AgCu3Al3 (R3m), (11-20) facet, 6.9 Å film; PET-MAD-S 1.6 (machine-learned potential); surface energy 1.24 J/m2
RuSnSe (P21/c), (0 1 0) facet, 9.4 Å film; hybrid DFT (HSE06) (remark: doubtful: it includes the strain energy of another functional's geometry); surface energy 0.62 J/m2
VFe2Pd6 (Fmmm), (0 0 1) facet, 11.5 Å film; DFT (r2SCAN) (remark: doubtful); surface energy 1.81 J/m2
Co2Cu3Al2 (R3m), (11-20) surface, 5.2 Å film; SevenNet-l3i5 (machine-learned potential); surface energy 1.52 J/m2
Heusler UNi2In, (1 1 0) facet, 4.5 Å film; DFT-PBEsol; surface energy 1.48 J/m2
ZrMoN2 (P31m), (10-10) facet, 6.0 Å film; hybrid DFT (HSE06) (remark: doubtful: it includes the strain energy of another functional's geometry); surface energy 3.18 J/m2
Y2IrGe (P21/m), (010) surface, 8.2 Å film; DFT (LDA) (remark: doubtful: it includes the strain energy of another functional's geometry); surface energy 1.51 J/m2
YTi2Co2 (I4/mmm), (1 0 0) facet, 8.2 Å film; SevenNet-0 (machine-learned potential); surface energy 1.46 J/m2